DFT results

Calculations on a Hf_B center in zinc-blende boron phosphide (defect charge +1, Hf in a relaxed off-site position, scattering by free carriers excluded, 1e20 defects per cm³) with HSE06 (partly with r²SCAN force constants) + T-matrix and Boltzmann transport (remark: the same calculation in r2SCAN missed its lab check on dopants that give free carriers; from a small supercell, whose images affect the defect strongly) yield a reduction of the lattice thermal conductivity at 300 K of 81 % and an added thermal resistivity at 300 K of 7.8 m K/kW.
Calculations on a Ni_C center in diamond (carbon) (q = -1, S = 3/2, without phonon–carrier scattering, n_def = 1×10²⁰ cm⁻³) with PBEsol (partly with r²SCAN force constants) + T-matrix and Boltzmann transport (remark: the same calculation in r2SCAN missed its lab check on dopants that give free carriers; leaves out scattering by the defect's spin or reorientation; from a small supercell, whose images affect the defect strongly) yield a reduction of the lattice thermal conductivity at 300 K of 74 % and an added thermal resistivity at 300 K of 1.2 m K/kW.
With PBEsol (partly with r²SCAN force constants) + T-matrix and Boltzmann transport, we obtain for a Cr_Ga center in hexagonal gallium(III) nitride (q = +1, S = 2/2, n_def = 1×10²⁰ cm⁻³, without phonon–carrier scattering, orientational average) (remark: the same calculation in r2SCAN missed its lab check on dopants that give free carriers; the defect's scattering is probably a little low; leaves out scattering by the defect's spin or reorientation; the change in the bonds probably reaches beyond the atoms calculated; from a small supercell, whose images affect the defect strongly) a reduction of the lattice thermal conductivity at 300 K of 21 % and an added thermal resistivity at 300 K of 1.2 m K/kW.
With HSE06 (partly with r²SCAN force constants) + T-matrix and Boltzmann transport, we obtain for a Rh_Si center in diamond cubic silicon (defects of charge +1 at 1 × 10²⁰ cm⁻³, no scattering by free electrons or holes) (remark: the same calculation in r2SCAN missed its lab check on dopants that give free carriers; from a small supercell, whose images affect the defect strongly) a reduction of the lattice thermal conductivity at 300 K of 54 % and an added thermal resistivity at 300 K of 6.8 m K/kW.
Calculations on interstitial Mg in zinc-blende InP (F-43m) (charge +2, no free-carrier scattering, 1e20 defects/cm³) with HSE06 (partly with r²SCAN force constants) + T-matrix and Boltzmann transport (remark: the same calculation in r2SCAN missed its lab check on dopants that give free carriers; the defect's scattering is probably a little low) yield a reduction of the lattice thermal conductivity at 300 K of 53 % and an added thermal resistivity at 300 K of 16 m K/kW.
Calculations on a Se_As center in B3 aluminum arsenide (defects of charge +1 at 1 × 10²⁰ cm⁻³, no scattering by free electrons or holes) with PBEsol (partly with r²SCAN force constants) + T-matrix and Boltzmann transport (remark: the same calculation in r2SCAN missed its lab check on dopants that give free carriers; the defect's scattering is probably a little low; the change in the bonds probably reaches beyond the atoms calculated) yield a reduction of the lattice thermal conductivity at 300 K of 8.4 % and an added thermal resistivity at 300 K of 1.3 m K/kW.
Calculations on a F_i center in cubic boron arsenide (F-43m) (defects of charge -1 at 1 × 10²⁰ cm⁻³, no scattering by free electrons or holes) with r²SCAN + T-matrix and Boltzmann transport (remark: this method missed its lab check on dopants that give free carriers) yield a reduction of the lattice thermal conductivity at 300 K of 80 % and an added thermal resistivity at 300 K of 2.8 m K/kW.
With r²SCAN + T-matrix and Boltzmann transport, we obtain for Ir on Si's site in 3C-SiC (F-43m) (charge +1, no free-carrier scattering, 1e20 defects/cm³) (remark: this method missed its lab check on dopants that give free carriers; the defect's scattering is probably a little low) a reduction of the lattice thermal conductivity at 300 K of 65 % and an added thermal resistivity at 300 K of 3.7 m K/kW.
With PBEsol (partly with r²SCAN force constants) + T-matrix and Boltzmann transport, we obtain for a vanadium atom occupying a Si lattice site in zinc-blende Ge0.5Si0.5 (ordered configuration, -1 charge state, 2 unpaired spins, carrier scattering excluded, defect density 1e20 cm⁻³) (remark: the same calculation in r2SCAN missed its lab check on dopants that give free carriers; leaves out scattering by the defect's spin or reorientation; from a small supercell, whose images affect the defect strongly; the real, disordered material conducts heat much less well) a reduction of the lattice thermal conductivity at 300 K of 60 % and an added thermal resistivity at 300 K of 14 m K/kW.
Calculations on an Au_In center in rhombohedral ZnInGaO4 (indium gallium zinc oxide) (R3m) (modeled as ordered, 1 x 10^20 defects per cm^3 of charge +2, ignoring phonon scattering by free carriers, mean over all directions) with PBEsol (partly with r²SCAN force constants) + T-matrix and Boltzmann transport (remark: the same calculation in r2SCAN missed its lab check on dopants that give free carriers; the defect's scattering is probably a little low; the change in the bonds probably reaches beyond the atoms calculated; the real, disordered material conducts heat much less well; probably a little high, from the phonon mesh) yield a reduction of the lattice thermal conductivity at 300 K of 16 % and an added thermal resistivity at 300 K of 7.9 m K/kW.
With r²SCAN + T-matrix and Boltzmann transport, we obtain for the nitrogen monovacancy (V_N) in β-silicon nitride (isotropic average, 1 × 10²⁰ cm⁻³ defects of charge +1 at the N(2c) site on the C3 axis, excluding scattering by free carriers) (remark: this method missed its lab check on dopants that give free carriers; the defect's scattering is probably a little low; this method makes the pure crystal's conductivity far too high; a defect's relative effect may be much too large; a lower structure may have been missed; this charge state may not be the stable one) a reduction of the lattice thermal conductivity at 300 K of 49 %.
With r²SCAN + T-matrix and Boltzmann transport, we obtain for a Na_In center in c-indium sesquioxide (In(C2) site, charge q = 0, n_def = 1e20 cm⁻³) (remark: this method missed its lab check) a reduction of the lattice thermal conductivity at 300 K of 21 % and an added thermal resistivity at 300 K of 19 m K/kW.
Calculations on a S_O center in sapphire (aluminium oxide) (defect charge q = 0, n_def = 1 × 10^20 cm^-3, orientation-averaged) with HSE06 (partly with r²SCAN force constants) + T-matrix and Boltzmann transport (remark: the same calculation in r2SCAN missed its lab check) yield a reduction of the lattice thermal conductivity at 300 K of 14 % and an added thermal resistivity at 300 K of 4.5 m K/kW.
Calculations on a Pt_Al center in wurtzite aluminum nitride (P63mc) (1×10^20 uncharged defects per cm³, each with 3 unpaired electrons, mean over directions) with r²SCAN + T-matrix and Boltzmann transport (remark: this method missed its lab check; leaves out scattering by the defect's spin or reorientation) yield a reduction of the lattice thermal conductivity at 300 K of 65 % and an added thermal resistivity at 300 K of 5.3 m K/kW.
Calculations on an Er_Ga center in zinc-blende gallium(III) arsenide (F-43m) (charge state 0, 1×10²⁰ defects per cm³) with HSE06 (partly with r²SCAN force constants) + T-matrix and Boltzmann transport (remark: the same calculation in r2SCAN missed its lab check; from a small supercell, whose images affect the defect strongly) yield a reduction of the lattice thermal conductivity at 300 K of 54 % and an added thermal resistivity at 300 K of 25 m K/kW.
With r²SCAN + T-matrix and Boltzmann transport, we obtain for N on As's site in zinc-blende InAs (F-43m) (neutral, 1e20 defects/cm³) (remark: this method missed its lab check; the host's gap nearly or wholly closes in this functional) a reduction of the lattice thermal conductivity at 300 K of 25 % and an added thermal resistivity at 300 K of 14 m K/kW.
Calculations on the gallium monovacancy (V_Ga) in monoclinic gallia (1×10²⁰ defects per cm³ on octahedral gallium sites, each of charge -3, ignoring scattering by free electrons and holes, mean over crystal directions) with HSE06 (partly with r²SCAN force constants) + T-matrix and Boltzmann transport (remark: the same calculation in r2SCAN missed its lab check on dopants that give free carriers; the defect's scattering is probably a little low; probably a little high, from the phonon mesh; a lower structure may have been missed; this charge state may not be the stable one) yield a reduction of the lattice thermal conductivity at 300 K of 24 % and an added thermal resistivity at 300 K of 19 m K/kW.
With PBEsol (partly with r²SCAN force constants) + T-matrix and Boltzmann transport, we obtain for a Be_B center in cubic BN (boron nitride) (F-43m) (defects of charge -1 at 1 × 10²⁰ cm⁻³, no scattering by free electrons or holes) (remark: the same calculation in r2SCAN missed its lab check on dopants that give free carriers; the defect's scattering is probably a little low) a reduction of the lattice thermal conductivity at 300 K of 14 % and an added thermal resistivity at 300 K of 0.19 m K/kW.
Calculations on the oxygen monovacancy (V_O) in monoclinic hafnium dioxide (fourfold-coordinated O site, +2 charge state, free-carrier scattering neglected, defect concentration 1×10²⁰ cm⁻³, directionally averaged) with r²SCAN + T-matrix and Boltzmann transport (remark: this method missed its lab check on dopants that give free carriers; the defect's scattering is probably a little low; the host's anharmonic force constants fit less well than usual; a lower structure may have been missed; this charge state may not be the stable one) yield a reduction of the lattice thermal conductivity at 300 K of 20 % and an added thermal resistivity at 300 K of 20 m K/kW.
Calculations on Sn on Zr's site in monoclinic ZrO2 (P21/c) (neutral, 1e20 defects/cm³, averaged over directions) with PBEsol (partly with r²SCAN force constants) + T-matrix and Boltzmann transport (remark: the same calculation in r2SCAN missed its lab check; the host's anharmonic force constants fit less well than usual) yield a reduction of the lattice thermal conductivity at 300 K of 5.8 % and an added thermal resistivity at 300 K of 5.7 m K/kW.
With HSE06 (partly with r²SCAN force constants) + T-matrix and Boltzmann transport, we obtain for a Na_Zn center in B4 zinc(II) oxide (q = -1, defect density 1×10²⁰ cm⁻³, without phonon-carrier scattering, orientational average) (remark: the same calculation in r2SCAN missed its lab check on dopants that give free carriers; the defect's scattering is probably a little low) a reduction of the lattice thermal conductivity at 300 K of 17 % and an added thermal resistivity at 300 K of 3.7 m K/kW.
With HSE06 (partly with r²SCAN force constants) + T-matrix and Boltzmann transport, we obtain for a Cr_Ge center in diamond-cubic germanium (Fd-3m) (q = -1, S = 3/2, without phonon–carrier scattering, n_def = 1×10²⁰ cm⁻³) (remark: the same calculation in r2SCAN missed its lab check on dopants that give free carriers; leaves out scattering by the defect's spin or reorientation; from a small supercell, whose images affect the defect strongly) a reduction of the lattice thermal conductivity at 300 K of 69 % and an added thermal resistivity at 300 K of 33 m K/kW.